crystal & symmetry & system & functional & net magnetic moment μ [μ_B/atom] \\
\hline
ordered ScMn$_{2}$Si$_{0.5}$Ge$_{0.5}$C & #38 & +4.5% shear strain between [100] and [001] & GGA-PBEsol & 0.44 \\